Computed values

| crystal | system | method | remark | log10 k_f(200 °C) in s⁻¹ | log10 k_f(300 °C) in s⁻¹ | log10 k_f(400 °C) in s⁻¹ | 300 °C reverse rate constant per site at unit coverages, log10(k/s⁻¹) |
|---|---|---|---|---|---|---|---|
| bond cleavage in adsorbed SiClN(C(CH₃)(NCH(CH₃)₂))(CH(CH₃)₂) yielding the adsorbates iPr-amd and SiCl on silicon-terminated NiSi₂(111) | iPr-amd: N,N'-diisopropylacetamidinate | harmonic transition-state theory on rev-vdW-DF2 | this method missed its lab check on barriers; the barrier may be too low, as DFT didn't follow the whole path | 6.0 | 7.2 | 8.1 | 6.6 |
| C2 dissociation (C2* → 2 C*) on the Al termination of Al₃Ta(110) | - | harmonic transition-state theory on RPBE//rev-vdW-DF2 | a much lower path may exist | -11.8 | -7.4 | -4.4 | 4.8 |